Computed values

non-crystalline Ga-Zn oxide of metal composition Ga:Zn = 1:5, 11 O atoms (those within 4 Å of the defect) at an O vacancy (charge +2; the missing O was bonded to 1 Ga and 3 Zn; nearest metals Ga at 2.0 Å, Zn at 2.1 Å, Zn at 2.6 Å, Zn at 2.7 Å and Ga at 3.2 Å); r2SCAN (remark: not checked against measurements; a learned potential made the glass; without the cell's charged background, about 0.2 eV higher per unit of positive charge); average initial-state O 1s core-level binding energy shift relative to the same atoms in the defect-free structure: 0.26 eV
amorphous InGaZnO4 of low density (5.24 g/cm³), 17 O atoms (those within 4 Å of the defect) at an O vacancy with one H 2.5 Å away (charge -1; as H on metal; the missing O was bonded to 2 In and 2 Zn; the metals nearest to the vacant site are In at 1.7 Å, Zn at 1.8 Å, In at 2.1 Å, Zn at 2.3 Å and Ga at 3.4 Å); r2SCAN (remark: not checked against measurements; a learned potential made the glass; it may ionize in a larger cell; metals trap two of the electrons, and in HSE06 such forms are almost never as stable as charge +1; without the cell's charged background, about 0.2 eV higher per unit of positive charge); average initial-state O 1s core-level binding energy shift relative to the same atoms in the defect-free structure: -0.14 eV